{"formula": "a free-standing (100) film of 6 cation layers cut from rutile (P42/mnm) GeO2", "case": "2×2 cell, with 3 HF taken up on each face per 51 Å² cell", "xc": "r²SCAN+rVV10", "remark": "not checked against measurements; sensitive to the arrangement of H", "mean bond length of F bound to 1 cation (at the face with the higher vacuum level) [Å]": 1.78, "mean Bader charge of F bound to 1 cation (at the face with the higher vacuum level) [e]": -0.74, "mean bond length of O bound to 2 cations (at the face with the higher vacuum level) [Å]": 1.79, "mean Bader charge of O bound to 2 cations (at the face with the higher vacuum level) [e]": -1.16, "mean bond length of O bound to 3 cations (at the face with the higher vacuum level) [Å]": 1.89, "mean Bader charge of O bound to 3 cations (at the face with the higher vacuum level) [e]": -1.29}
{"formula": "a free-standing (010) film of 10 cation layers cut from θ (C2/m) Al2O3", "case": "indexed on a 11.8 × 2.9 × 5.6 Å cell, with 3 HF taken up on each face per 64 Å² cell", "xc": "r²SCAN+rVV10", "remark": "not checked against measurements", "mean bond length of F bound to 1 cation (at the surface) [Å]": 1.67, "mean Bader charge of F bound to 1 cation (at the surface) [e]": -0.85, "mean bond length of O bound to 2 cations (at the surface) [Å]": 1.74, "mean Bader charge of O bound to 2 cations (at the surface) [e]": -1.60, "mean bond length of O bound to 3 cations (at the surface) [Å]": 1.83, "mean Bader charge of O bound to 3 cations (at the surface) [e]": -1.65}
{"formula": "isolated slab with 8 metal-atom layers built from bulk P42/nmc Hf₀.₅Zr₀.₅O₂ in the (100) orientation", "case": "Miller indices referred to a 3.6 × 3.6 × 5.2 Å cell, alternating Hf and Zr planes, 3 HF adsorbed per 37 Å² cell on each surface", "xc": "r²SCAN+rVV10", "remark": "not checked against measurements; it may have no barrier to the lower form; sensitive to the arrangement of H; only metastable", "mean bond length of F bound to 1 cation (at the face with the higher vacuum level) [Å]": 1.96, "mean Bader charge of F bound to 1 cation (at the face with the higher vacuum level) [e]": -0.73, "mean bond length of F bound to 2 cations (at the face with the higher vacuum level) [Å]": 2.18, "mean Bader charge of F bound to 2 cations (at the face with the higher vacuum level) [e]": -0.79, "mean bond length of O bound to 3 cations (at the face with the higher vacuum level) [Å]": 2.09, "mean Bader charge of O bound to 3 cations (at the face with the higher vacuum level) [e]": -1.29}